Calculations on Ga2Se2Te (I41md) with WC (remark: doubtful: it includes the strain energy of another functional's geometry) yield a formation energy of -0.5 eV/atom.
With PET-MAD-S 1.6 (machine-learned potential), we obtain for Cs2AuBr (Fm-3m) a formation energy of -1.2 eV/atom.
Calculations on SrSn2Te3 (P-3m1) with PET-OMat-S (machine-learned potential) yield a lowest optical phonon at the zone centre (negative if imaginary) of 33.46 cm⁻¹, a mean lattice thermal conductivity at 300 K of 0.850 W/(m K), a lattice thermal conductivity across the c axis at 300 K of 0.894 W/(m K), a lattice thermal conductivity along the c axis at 300 K of 0.760 W/(m K) and a mean lattice thermal conductivity at 300 K with a single isotope of each element of 0.852 W/(m K).
Calculations on In3Al3Sb2As4 (P3m1) with DFT-PBEsol (remark: doubtful: the gap is so narrow that the bands may be crossed or inverted) yield a calculated band gap of 0.1 eV.